[r2SCAN+rVV10] YNi2SiAs (Fmm2): density of states within about 0.4 eV of the Fermi level = 0.487 states/eV per atom
[PBEsol] Ba8NiPt3 (R-3m): density of states within about 0.4 eV of the Fermi level = 0.618 states/eV per atom, shear modulus (Hill average) = 7.07 GPa, Young's modulus (Hill average) = 18.31 GPa, elastic constant C11 = 35.43 GPa, elastic constant C12 = 13.05 GPa, elastic constant C13 = 8.69 GPa
[HSE06] SrAg4Zn (P-6m2) (remark: doubtful): density of states within about 0.4 eV of the Fermi level = 0.323 states/eV per atom
[PBEsol] ZrTi4Mn (P-1): density of states within about 0.4 eV of the Fermi level = 1.030 states/eV per atom
[TM] Sc2PdAu3 (P4mm): density of states within about 0.4 eV of the Fermi level = 0.447 states/eV per atom
[vdW-DF2] CoNiP (P4/nmm) (remark: doubtful: the average over energy may be far from the value at the Fermi level itself, and can even change the other way): density of states within about 0.4 eV of the Fermi level = 0.476 states/eV per atom
[HSE06] Mg6IrRh2Cu3 (C2/m), pressurized to 3 GPa: density of states within about 0.4 eV of the Fermi level = 0.263 states/eV per atom
[r2SCAN+rVV10] magnetite (Fe3O4) (Fd-3m), pressurized to 5 GPa: density of states within about 0.4 eV of the Fermi level = 0.448 states/eV per atom, spin polarisation near the Fermi level = -99.63 %
[optB86b-vdW] HfTa2Ti3N6 (P-6m2): density of states within about 0.4 eV of the Fermi level = 0.395 states/eV per atom
[HSE12] Pd2PtSe6 (R-3): density of states within about 0.4 eV of the Fermi level = 0.241 states/eV per atom
[vdW-DF-cx] TiNb2 (P63/mmc): density of states within about 0.4 eV of the Fermi level = 1.198 states/eV per atom, highest zone-centre vibration of the computed cell = 284.0 cm⁻¹
[r2SCAN+SOC] BaSrLa2Au8 (Immm): density of states within about 0.4 eV of the Fermi level = 0.553 states/eV per atom
[PBEsol] Pb6S5 (C2/m), (001) plane strained biaxially by +1%: density of states within about 0.4 eV of the Fermi level = 0.206 states/eV per atom, energy relative to the unstrained cell = 0.696 meV/atom, mean in-plane stress, positive in tension = 0.409 GPa
[PBEsol] Ti4Bi2SbAs5 (Pm): density of states within about 0.4 eV of the Fermi level = 0.359 states/eV per atom, shear modulus (Hill average) = 60.11 GPa, Young's modulus (Hill average) = 152.2 GPa, highest zone-centre vibration of the computed cell = 318.4 cm⁻¹, energy of mixing from Ti2BiSb3 and Ti2BiAs3 in the Fmm2 structure = 6.733 meV/atom, Poisson's ratio (Hill average) = 0.266
[PBEsol] Hf2PdPt5 (I4/mmm): density of states within about 0.4 eV of the Fermi level = 0.151 states/eV per atom, shear modulus (Hill average) = 120.8 GPa, Young's modulus (Hill average) = 312.1 GPa, highest zone-centre vibration of the computed cell = 204.8 cm⁻¹, energy of mixing from HfPd3 and HfPt3 in the Pm-3m structure = -13.48 meV/atom, Poisson's ratio (Hill average) = 0.292
[r2SCAN] Fe8Co2SnSi (I4/mmm): density of states within about 0.4 eV of the Fermi level = 0.600 states/eV per atom, spin polarisation near the Fermi level = -46.21 %, largest spin moment on one atom = 2.979 μB